Computed values

[r2SCAN+rVV10] short-circuited Ir(111)/Hf0.5Zr0.5O2(111)/Ir(111) capacitor with the film in the ferroelectric Pca2_1 phase, 6 cation planes thick, ordered alloy, fcc Ir strained to fit the film, abrupt single-domain model, polarization counted from cubic fluorite, polarized from bottom to top, with one O vacancy just above cation plane 4 from the bottom (by its place in the cubic fluorite), on a site that is fourfold in the bulk, one per 45 Å², neutral cell (remark: not checked against measurements): uncorrected energy cost of creating a vacancy, taking O2 at 0 K as the reference state = 6.43 eV, Bader electron transfer from the defect to the bottom electrode atoms = 0.09, defect-to-top-electrode electron transfer (Bader, electrode atoms only) = 0.15
[RPBE on r2SCAN+rVV10 geometries] shorted MIM capacitor with a wurtzite Al0.67Sc0.33N(0001) dielectric and Mo(110) electrodes, 8 cation planes thick, ordered alloy with zigzag chains of the rarer cation, bcc Mo strained to fit the film, abrupt single-domain model, polarized from bottom to top, with one N vacancy in the outermost layer at the top interface, one per 83 Å², neutral cell (remark: not checked against measurements): uncorrected energy cost of creating a vacancy, taking N2 at 0 K as the reference state = 2.39 eV
[r2SCAN+rVV10] shorted FeCAP made of (111)-oriented Pca21 HfO2 and Ru(0001) electrodes, 6 cation planes thick, hcp Ru strained to fit the film, abrupt single-domain model, polarization counted from cubic fluorite, polarized from bottom to top, with one O vacancy just above cation plane 4 from the bottom (by its place in the cubic fluorite), on a site that is fourfold in the bulk, one per 45 Å², neutral cell (remark: not checked against measurements): uncorrected energy cost of creating a vacancy, taking O2 at 0 K as the reference state = 6.75 eV, Bader electron transfer from the defect to the bottom electrode atoms = 0.01, defect-to-top-electrode electron transfer (Bader, electrode atoms only) = 0.04
[r2SCAN+rVV10] shorted FeCAP made of (111)-oriented Pca21 ZrO2 and Ru(0001) electrodes, 6 cation planes thick, hcp Ru strained to fit the film, abrupt single-domain model, polarization counted from cubic fluorite, polarized from bottom to top, with one O vacancy just under cation plane 2 from the bottom (by its place in the cubic fluorite), on a site that is threefold in the bulk, one per 46 Å², neutral cell (remark: not checked against measurements; includes a local reversal of the film's polarization; the defect may be spread over several sites; includes a slide or shear of the stack): uncorrected energy cost of creating a vacancy, taking O2 at 0 K as the reference state = 5.02 eV
[PBEsol on r2SCAN+rVV10 geometries] short-circuited Rh(111)/Hf0.5Zr0.5O2(111)/Rh(111) capacitor with the film in the ferroelectric Pca2_1 phase, 6 cation planes thick, ordered alloy, fcc Rh strained to fit the film, abrupt single-domain model, polarization counted from cubic fluorite, polarized from bottom to top, with one O vacancy just above cation plane 1 from the bottom (by its place in the cubic fluorite), on a site that is threefold in the bulk, one per 45 Å², neutral cell (remark: not checked against measurements; the vacancy moved to another sort of site, and these values are for that one): uncorrected energy cost of creating a vacancy, taking O2 at 0 K as the reference state = 2.84 eV
[RPBE on r2SCAN+rVV10 geometries] a shorted capacitor of polar (Pca21) Hf0.5Zr0.5O2 (111) between Ru(0001) electrodes, 6 cation planes thick, ordered alloy, hcp Ru strained to fit the film, abrupt single-domain model, polarization counted from cubic fluorite, polarized from bottom to top, with one O vacancy just under cation plane 6 from the bottom (by its place in the cubic fluorite), on a site that is fourfold in the bulk, one per 45 Å², neutral cell (remark: not checked against measurements; the vacancy moved to another sort of site, and these values are for that one): uncorrected energy cost of creating a vacancy, taking O2 at 0 K as the reference state = 3.41 eV
[PBEsol with a finer k-mesh on r2SCAN+rVV10 geometries] shorted MIM capacitor with a wurtzite AlN(0001) dielectric and Al(111) electrodes, 8 cation planes thick, fcc Al strained to fit the film, abrupt single-domain model, polarized from bottom to top, with one N vacancy in the outermost layer at the top interface, one per 58 Å², neutral cell (remark: not checked against measurements; an electrode reconstructed): uncorrected energy cost of creating a vacancy, taking N2 at 0 K as the reference state = 3.88 eV
[r2SCAN+rVV10] wurtzite AlN(0001) film sandwiched between Ni-terminated NiSi2(001) electrodes under short-circuit conditions, 8 cation planes thick, fluorite-type NiSi2 strained to fit the film, abrupt single-domain model, polarized from bottom to top, with one N vacancy in the outermost layer at the top interface, one per 75 Å², neutral cell (remark: not checked against measurements; an electrode reconstructed): uncorrected energy cost of creating a vacancy, taking N2 at 0 K as the reference state = 3.60 eV, Bader electron transfer from the defect to the bottom electrode atoms = 0.07, defect-to-top-electrode electron transfer (Bader, electrode atoms only) = 1.26